Calculated properties

Task: estimate the r2SCAN-D4//ωB97X-D3(BJ) result for the gas-phase protolysis ZrCl4 + CH3CH(CH3)OH → Zr(CH3CH(CH3)O)Cl3 + HCl (remark: the same calculation in ωB97M-V missed its lab check on activation energies; the saddle lies below the separated products).
Answer: ΔH‡ (298 K, singlet path, vs. separated reactants) -15.0 kJ mol⁻¹

Q: What does optB88-vdW//rev-vdW-DF2 give for CHC adsorbed on Ir(111) with an C precoverage of 3.9 nm⁻² (A = 1.03 nm²) (remark: the same calculation in rev-vdW-DF2 missed its lab check on clean surfaces; the layer rearranges into a higher form than its reference, and a lower one may exist; the search may have missed a lower arrangement of the layer)?
A: The formation energy ΔEf with respect to gaseous CH4 and H2 is 3.30 eV and the adsorption energy relative to that on the clean surface (positive = destabilized) is 0.67 eV.

Q: What does HISS give for the V_C–Mg_C center in cubic diamond (carbon) (total spin moment of 1 μB in the +1 charge state and 0 μB in the 0 charge state) (remark: the spin is unsure; may be a broken-symmetry spin state; such barriers missed their lab check, and real ones can be far lower)?
A: The non-radiative hole-capture barrier by Marcus theory, starting from charge state 0 is 0.29 eV.

Task: estimate the rev-vdW-DF2//r2SCAN+rVV10 result for the reaction 1/2 F2(g) → F(surface) on F/AlN(10-10) with 8.6 F atoms nm⁻² adsorbed on the originally clean surface (cell area 0.93 nm²) (remark: not checked against measurements; a rebuilt layer, which a real surface needn't reach).
Answer: ΔEr averaged over the coverage interval starting at 6.5 nm⁻² and ending at this coverage -3.22 eV

Task: estimate the TASK result for a normal Si–Si bond plus one extra F atom near the interface of SiO2 with Si0.75Ge0.25(001) pseudomorphically strained to Si (z = 1.6 Å into Si0.75Ge0.25, with z = 0 at interface 1) (remark: one site in one model; shallow levels aren't counted; its depth differs with its charge).
Answer: most stable defect charge state with the Fermi energy at the valence-band maximum of Si0.75Ge0.25 1 e and favored charge state under n-type-limit conditions, EF = EC of Si0.75Ge0.25 -1 e

Q: What does binary-encounter-Bethe (BEB) theory on G0W0 levels//ωB97X-D3(BJ) give for gaseous ZnCpEt (name: (cyclopentadienyl)(ethyl)zinc) (remark: this method missed its lab check)?
A: The peak electron-impact total ionization cross section (TICS) is 21.0 Å².

Task: estimate the r2SCAN+rVV10 result for the band of the C-H stretch of CH3 bonded to N (the higher in wavenumber of 2 such; one mode per cell) at the reacting site after the step Hf(NEtMe)4 → Hf(NEtMe)3* + NEtMe* on clean p(2×2)-reconstructed Ge(100) surface with asymmetric dimers (simulation cell of 1.3 nm²) (remark: the product may have lower forms).
Answer: mean bond distance of the stretching bonds 1.102 Å and interatomic force constant along the bond axis, from the Cartesian Hessian 27.1 eV/Å²

Q: What does optB88-vdW//rev-vdW-DF2 give for the reaction Cu(hfac)(cod)(g) + 3/8 Si2H6(g) → Cu(s) + 3/4 SiH3OC(CF3)(CHC(CF3)(O))(g) + 5/8 cyclo[CH2CHCHCH2CHCHCHCH](g) + 3/8 cyclo[CHCHCHCHCHCHCHCH](g) + 3/8 C2H4(g) + 1/2 CO(g) + 3/2 HF(g) (cod: 1,5-cyclooctadiene, hfac: hexafluoroacetylacetonate) (remark: this method missed its lab check, putting depositions too far uphill)?
A: The reaction energy without zero-point or thermal corrections is 1.26 eV, the reaction free energy at 200 °C with each gas at 1 bar is -1.11 eV, the reaction free energy at 300 °C with each gas at 1 bar is -1.56 eV and the reaction free energy at 400 °C with each gas at 1 bar is -2.00 eV.

Task: estimate the DFT (r2SCAN) result for a Zn atom (bonded to 5 O at 1.97 to 2.27 Å) in amorphous In-Ga-Zn-O (In:Ga:Zn = 1:3:2) (defect-free, melt-quenched sample 6) (remark: such values missed their lab check; a learned potential made the glass).
Answer: C_Q(⁶⁷Zn) 22.6 MHz and EFG tensor asymmetry 0.26

Task: estimate the ωB97M-V//ωB97X-D3(BJ) result for the gas-phase ligand exchange WOF4 + In(CH3)3 → WO(CH3)F3 + In(CH3)2F.
Answer: κ_Eck at 100 °C for the highest-lying TS 1, κ_Eck at 200 °C for the highest-lying TS 1, κ_Eck at 300 °C for the highest-lying TS 1 and κ_Eck at 400 °C for the highest-lying TS 1

Q: What does DFT (r2SCAN) give for an O atom (bonded to 1 Ga and 2 Zn; 3.29 Å from the defect) at an O vacancy (charge 0; the missing O was bonded to 1 Ga and 2 Zn; nearest metals Zn at 1.6 Å, Ga at 1.6 Å, Zn at 2.1 Å, Zn at 3.3 Å and Ga at 3.3 Å) in amorphous In-Ga-Zn-O (In:Ga:Zn = 1:1:2) (remark: such values missed their lab check; a learned potential made the glass; includes a lasting rearrangement of the glass)?
A: The ¹⁷O NMR quadrupolar coupling parameter C_Q is 4.83 MHz and the EFG tensor asymmetry is 0.23.

Q: What does rev-vdW-DF2 give for SiHI2 adsorbed at Ni/Si-terminated NiSi(111) with 0.6 nm⁻² of pre-adsorbed iPr-dad (1.54 nm² cell, iPr-dad: 1,4-diisopropyl-1,4-diazabutadiene) (remark: this method missed its lab check on clean surfaces; an adsorbed state may be short-lived; the clean surface's cell may differ in width)?
A: The adsorption energy relative to that on the clean surface (positive = destabilized) is 0.01 eV.

Task: estimate the PBEsol at r2SCAN's lattice result for the F_i–S_C center in 4H-carborundum (4H polytype, charge +1, Cs symmetry, local vibrational mode: the only one found about its light atoms, mostly of atoms other than the defect's F, in a phonon gap) (remark: its lab check passed, but had no case like this; further local modes may be missing).
Answer: harmonic frequency 704 cm^-1

Task: estimate the DFT (r2SCAN) result for an In atom (bonded to 5 O; 2.20 Å from the defect) at an O vacancy (charge +2; the missing O was bonded to 1 In and 2 Zn; nearest metals Zn at 2.2 Å, In at 2.2 Å, Zn at 2.2 Å, Zn at 2.5 Å and Zn at 2.8 Å) in In-Zn-O in the amorphous phase (In:Zn at. ratio 1:3) (remark: not checked against measurements; a learned potential made the glass; without the cell's charged background, about 0.2 eV higher per unit of positive charge; with the core hole its sign may differ).
Answer: initial-state In 1s core-level shift (CLS) from the mean In binding energy in the defect-free film 0.07 eV and initial-state chemical shift of the In 1s XPS binding energy from the same atom's defect-free value 0.26 eV

Q: What does LAK on r2SCAN geometries give for an O atom (bonded to 1 In and 3 Zn; 3.74 Å from the defect) at an O vacancy with one H 3.7 Å away (charge -1; as H on metal; the missing O was bonded to 1 In, 1 Ga and 2 Zn; the metals nearest to the vacant site are Zn at 1.6 Å, In at 2.0 Å, In at 2.2 Å, Zn at 2.3 Å and Ga at 3.0 Å) in amorphous In-Ga-Zn-O (In:Ga:Zn = 4:2:3) (remark: such values missed their lab check; a learned potential made the glass; it may ionize in a larger cell; metals trap two of the electrons, and in HSE06 such forms are almost never as stable as charge +1)?
A: The ¹⁷O NMR quadrupolar coupling parameter C_Q is -3.13 MHz.

Q: What does HISS give for a near-interface O vacancy with 2 N substituted for 2 O beside it, for amorphous Al2O3 on amorphous In3GaZn2O8 (distance from interface 1 into the amorphous In3GaZn2O8: 0.4 Å) (remark: one site in one model; a lower structure may be missing; involves a charge at which two N have bonded as N2 or its anion; includes a wider rearrangement of the stack; an unsure charge correction; not checked against measurements)?
A: The energy of the passivating reaction with atom exchange against N2 and O2 molecules (negative when exothermic), Fermi level mid-gap in amorphous In3GaZn2O8 is 6.28 eV.

Q: What does RPBE on rescaled r2SCAN geometries give for a self-supporting film (orientation (111), thickness 1.19 nm) of cubic elemental silver (Ag) (Fm-3m, no. 225) (5 atomic planes, ordered array of 6.9 N adatoms per nm² on the upper surface) (remark: this method missed its lab check on elements' work functions)?
A: The electron work function W, mean of the top and bottom sides is 5.11 eV.

Task: estimate the r2SCAN+rVV10 on rescaled r2SCAN geometries result for B bound to the C vacancy in cubic vanadium monocarbide (VC) (Fm-3m, no. 225) (6 V around B, vacancy creation plus B insertion, α-boron and elemental C reservoirs) (remark: not checked against measurements; run without spin, though r2SCAN would give the crystal moments).
Answer: E_sol (no ZPE) 0.24 eV

Q: What does transition-state theory on r2SCAN+rVV10 give for the reaction Mg-O + NH3 → Mg-NH2 + H-O of one molecule with one Mg-O bond in a-MgSiO3 (at one typical 2.09 Å bond of the attacked MgO5 unit, leaving-group O attached to 1 Si and 3 Mg, its other bonds at 91°, 95° and 104° to this one) (remark: not checked against measurements; a learned potential made the glass; other bonds change too; includes the molecule's move from another atom, where it may react more easily; rough, as the saddle's unstable mode wasn't resolved; a higher saddle may lie on the way; no tunnelling or back reaction)?
A: The lg A at 25 °C (prefactor A in s⁻¹, incl. ZPVE contribution) is 13.4, the lg A at 400 °C (prefactor A in s⁻¹, incl. ZPVE contribution) is 13.3 and the lg A at 900 °C (prefactor A in s⁻¹, incl. ZPVE contribution) is 13.3.

Q: What does PBEsol on rescaled r2SCAN geometries give for an added sulfur atom in amorphous WSi2 (in one cell, at the highest saddle of the easiest endless path, with nearby atoms Si 2.11, Si 2.12, Si 2.34, W 2.72 Å away, without zero-point energy) (remark: not checked against measurements; for H in metallic glasses such barriers are mostly above the measured ones; a learned potential made the glass)?
A: The per-atom activation energy of the permeation coefficient with spin-triplet S2 gas as the reference is 2.09 eV.

Q: What does RPBE ΔSCF on r2SCAN+rVV10 geometries give for a surface Ti atom (bonded to 8 Si, and to C of the adsorbate; 0.1 Å below the adsorbate-free surface's top heavy atom) beside intact adsorbed CH2 on pristine (001) facet of C54-type TiSi2 (θ = 0.64 nm⁻²) (remark: its lab check passed, but had no case like this; the thin slab distorts; the surface is metastable, as it has a lower form; its calibration, in a metal, may not carry over)?
A: The Ti 2p3/2 core-level binding energy (CLBE, Fermi-level reference, aligned to one measured peak) is 453.71 eV.

Q: What does r2SCAN+rVV10 give for a shorted metal-ferroelectric-metal structure of Pca2_1 ZrO2(111) with Ru(0001) as top and bottom electrodes (6 cation planes thick, hcp Ru strained to fit the film, abrupt single-domain model, polarization counted from cubic fluorite, with 1/2 O added for each outermost cation at its top interface, polarized toward the top interface) (remark: not checked against measurements)?
A: The electric field in the film perpendicular to the interfaces (positive in the polarisation direction) is 3.6 MV/cm.

Q: What does rev-vdW-DF2 give for the reaction RhF6* → RhF5* + F* on Si-terminated MnP-type RhSi(011) (axes b < a < c) precovered with 3.8 N(CH3)2 per nm² (A = 1.58 nm²) (remark: the layer rearranges into a higher form than its reference, and a lower one may exist)?
A: The length of the breaking Rh-F bond in the transition state is 3.21 Å, the magnitude of the imaginary vibrational wavenumber at the saddle point, slab kept rigid is 21 cm^-1, the Bader charge on the adsorbate in the transition state (net) is -2.71 e and the ZPE correction to the forward barrier is -0.01 eV.

Task: estimate the hybrid DFT (HSE06) result for F-doped amorphous In-Zn-O (one F_O, In:Zn = 1:2) (on a fourfold-coordinated O site with Zn (1.92, 1.99, 2.08 Å) and In (2.10 Å) neighbors in the pristine host) (remark: a learned potential made the glass; not checked against measurements; one site in one model; one of its charges may have a lower form).
Answer: trap depth Ec − Et (+/−) -1.11 eV

Q: What does hybrid DFT (HSE06) give for the W_Hf–C_O center in hafnium zirconate (HfZrO4) (Pc, no. 7) (polar orthorhombic phase, Hf and Zr in alternate (001) planes, charge +1, spin 1/2, on the O site with 2 Hf and 1 Zr at a mean 2.11 Å, about C1 symmetry, nucleus: O with 1 W at 2.01 Å and 2 Zr at 2.10 to 2.22 Å, 2.78 Å from the atom with the most spin) (remark: this charge is never the stable one)?
A: The smallest-magnitude principal value of the ¹⁷O hyperfine tensor is -0.68 MHz, the ¹⁷O principal hyperfine coupling constant (middle by magnitude) is -1.12 MHz, the largest-magnitude principal value of the ¹⁷O hyperfine tensor is -18.6 MHz and the core correction A1c to the ¹⁷O Fermi-contact hyperfine coupling is 4.32 MHz.

Task: estimate the rev-vdW-DF2 with HSE06 band edges result for Si on Mg's site in MgZnO2 (Pmc21) (an ordered alloy, with the pure elements as reservoirs) (remark: not checked against measurements).
Answer: defect formation energy at mid-gap -1.53 eV and favored charge state for the Fermi level at the gap center 2 e

Task: estimate the RPBE//rev-vdW-DF2 result for the elementary step Al(CH3)2(ads) + ZrI4(ads) → Al(CH3)2I(ads) + ZrI3(ads) on Al-terminated D0_23 ZrAl3(110) (remark: close to its periodic image, so may depend on the cell's size; only an estimate, as no saddle converged).
Answer: energy barrier measured from the isolated adsorbed reactants 0.82 eV

Task: estimate the TASK on r2SCAN geometries result for ZnSe (F-43m) with Br replacing 3.12% of the Se atoms (6.9×10²⁰ cm⁻³) (periodically repeated neutral dopants, lattice constants fixed at the undoped r2SCAN values, no SOC) (remark: not checked against measurements).
Answer: impurity scattering potential for electrons (rms matrix element times cell volume) at q = 0.55 Å⁻¹ and 1.38 eV from the conduction band edge 23 eV Å³

Q: What does PBEsol on HSE06 geometries give for Ga on P's site in zinc-blende GaP (F-43m) (charge +1, spin 3/2, about Td symmetry, nucleus: P with 4 Ga at 2.34 to 2.37 Å, 3.88 Å from the atom with the most spin, mean of 12 alike) (remark: the ground state is unsure)?
A: The atomic spin population (Voronoi partitioning) is 0.062 electrons.

Q: What does rev-vdW-DF2 give for Si2H6(a) → SiH3SiH2(a) + H(a) on Si-terminated TaSi2(10-12) predosed to a coverage of 7.9 Br atoms/nm² (A = 1.53 nm²) (remark: this method missed its lab check on clean surfaces' barriers; the layer has a lower arrangement that the search missed; the saddle has no imaginary mode on a rigid slab; the surface itself rearranges; the layer rearranges into a higher form than its reference, and a lower one may exist; may include a further rebuilding of the surface; DFT didn't follow the whole path; it binds differently on the clean surface; the clean surface's value is doubtful)?
A: The ΔETS relative to the clean surface (gas-phase reference for both) is 1.97 eV.

Task: estimate the hybrid DFT (HSE06) result for a Ge dangling bond (backed by three O) with B in place of the Ge near the interface of GeO2 on Ge(001) (3.6 Å into the amorphous GeO2 from interface 2) (remark: one site in one model; shallow levels aren't counted).
Answer: defect charge stable across the Ge bandgap 0.00 e

Task: estimate the ωB97M-V//ωB97X-D3(BJ) result for the gas-phase dissociation Zr(NH2)2(NMe2)2⁺ → Zr(NH2)2(NMe2) + NMe2⁺ (rearranged) (remark: not checked against measurements).
Answer: dissociation energy at 0 K 2.52 eV